Crystal, Functional, Remark, Result
dissociation of adsorbed SiClOCH(CH3)2 into adsorbed CH3CH(CH3)O and SiCl on Si/Ti-terminated C54-TiSi2(131) (axis setting a < b < c), harmonic transition-state theory on r2SCAN+rVV10//rev-vdW-DF2, the same calculation in rev-vdW-DF2 missed its lab check on barriers, "log₁₀ of the forward rate constant k_f (s⁻¹) at 200 °C 7.5; log₁₀ of the forward rate constant k_f (s⁻¹) at 300 °C 8.4; log₁₀ of the forward rate constant k_f (s⁻¹) at 400 °C 9.1; log10 of the reverse rate constant in s⁻¹ at 300 °C, per site at unit coverages 8.7"
the reaction CH2CHCHCH* + O* → CH2CHCCH* + OH* on Ir(100), harmonic transition-state theory on RPBE//rev-vdW-DF2, -, "log10 k_fwd (s⁻¹ per site, unit coverages) at 200 °C -0.3; log10 k_fwd (s⁻¹ per site, unit coverages) at 300 °C 2.1; log10 k_fwd (s⁻¹ per site, unit coverages) at 400 °C 3.7; log10 of the reverse rate constant in s⁻¹ at 300 °C, per site at unit coverages -1.1"